1. Si(110), with one H on each top Si atom, band of the rock of CH3 bonded to Si (mixed with the antisymmetric Si-C stretch of CH3 bonded to Si; the 3rd highest in wavenumber of 3 such; 2 modes per cell) at the reacting site after the step Si-H* + SiMe3(NMe2) → Si-SiMe3* + HNMe2, 1.3 nm² cell: PBEsol (remark: not checked against measurements; the product may have lower forms) out-of-plane IR intensity per cell 0.0 km/mol
2. clean β-Si₃N₄(0001) surface, band of the rock of CH2 bonded to C and N (mixed with the rock of CH3 bonded to C; 3 modes per cell) at the reacting site after the step Hf(NEtMe)4 → Hf(NEtMe)3* + NEtMe*, 1.5 nm² per periodic cell: PBEsol (remark: not checked against measurements; the product may have lower forms; rough, from few k-points) I_IR per cell (in-plane, x + y) 36 km/mol
3. α-cristobalite SiO₂(101) with a single-silanol density of 4.9 nm⁻², band of the Si-O stretch of OH bonded to Si (mixed with the motion of the slab's own bonds; one mode per cell) at the reacting site before the step O-SiH3* + H2O → O-SiH2(OH)* + H2 (earlier: SiH3(NiPr2) binds at O-H and loses NiPr2 as HNiPr2), 1.6 nm² per periodic cell: rev-vdW-DF2 (remark: not checked against measurements) out-of-plane IR intensity per cell 23 km/mol
4. hydroxylated m-HfO₂(1̄11) with 2.3 terminal and 2.3 bridging OH groups per nm², band of the bend of OH bonded to two Hf (mixed with the rock of CH3 bonded to Si; the lower in wavenumber of 2 such; one mode per cell) at the reacting site after the step O-H* + SiMe3Cl → O-SiMe3* + HCl, 1.3 nm² per periodic cell: r²SCAN+rVV10 (remark: not checked against measurements; the product may have lower forms) out-of-plane IR intensity per cell 0.1 km/mol